{"compound": "antiparallel bilayer of GaSe-type AlS with its upper layer shifted 1/6 of the cell's long diagonal from AbbA AccA stacking", "system": "sites lettered from the bottom, anions in capitals, AbbA BaaB is at 1/3", "method": "r2SCAN+rVV10", "remark": "not checked against measurements", "energy relative to AbbA BaaB stacking [meV per unit cell]": 34.50, "vertical separation between the closest atomic planes of neighboring layers [Å]": 3.578}
{"compound": "bilayer of GaSe-type In2SSe (S-In-In-Se from the bottom) with its upper layer shifted 1/6 of the cell's long diagonal from AbbA AccA stacking", "system": "sites lettered from the bottom, anions in capitals, AbbA BaaB is at 1/3", "method": "r2SCAN+rVV10", "remark": "not checked against measurements", "energy relative to AbbA BaaB stacking [meV per unit cell]": 53.42, "vertical separation between the closest atomic planes of neighboring layers [Å]": 3.498, "ΔV (top vacuum − bottom vacuum) [mV]": 351.6}
{"compound": "a bilayer of GaSe-type GaInTe2 (Te-Ga-In-Te from the bottom) on GaSe-type GaInTe2 (Te-In-Ga-Te from the bottom) in AbbA AccA stacking", "system": "sites lettered from the bottom, anions in capitals", "method": "r2SCAN+rVV10", "remark": "not checked against measurements", "energy relative to AbbA BaaB stacking [meV per unit cell]": 90.57, "vertical separation between the closest atomic planes of neighboring layers [Å]": 4.341}
{"compound": "bilayer of GaSe-type Ga2SSe (S-Ga-Ga-Se from the bottom) on GaSe-type Ga2SSe (Se-Ga-Ga-S from the bottom) with its upper layer shifted 5/6 of the cell's long diagonal from AbbA AccA stacking", "system": "sites lettered from the bottom, anions in capitals, AbbA BaaB is at 1/3", "method": "r2SCAN+rVV10", "remark": "not checked against measurements", "energy relative to AbbA BaaB stacking [meV per unit cell]": 44.93, "vertical separation between the closest atomic planes of neighboring layers [Å]": 3.548}